Computed values

## F-covered Ge(001)-2×1, reaction H2(g) + F* → H* + HF(g) (exchange with a surface group; the two bonds swap partners) at a surface Ge atom, 2.56 nm² cell
HSE06-D3(BJ)//r2SCAN+rVV10 results
remark: not checked against measurements
activation barrier (from the adsorbed state): 1.54 eV
transition-state energy (relative to the separated reactants): 1.44 eV
reverse barrier (from the adsorbed products): 1.94 eV
overall barrier (largest rise from any state to a later one, desorption included): 1.54 eV

## amorphous SiO2 with 4.1 F per nm², etch step (*O)SiF3 + CH3F(g) → *OCH3 + SiF4(g) (CH3F breaking the last Si-O back bond; once the site has reacted with 2 HF), at the Si that starts bonded to F at 1.56, F at 1.57, F at 1.57 and O at 1.60 Å, whose 1.60 Å bond breaks, 1.45 nm² cell
r2SCAN+rVV10 results
remark: this method missed its lab check on barriers; one patch of a glass that a learned potential made; one site of one small amorphous model; the surface is metastable, as it has a lower form
activation barrier (from the adsorbed state): 2.69 eV
transition-state energy (relative to the separated reactants): 2.34 eV
reverse barrier (from the adsorbed products): 2.39 eV